AlGaSbBi (space group I212121, #24)
functional: r2SCAN
remark: doubtful: it includes the strain energy of another functional's geometry
energy of mixing from Ga2SbBi and Al2SbBi in the I-42d structure: 5.035 meV/atom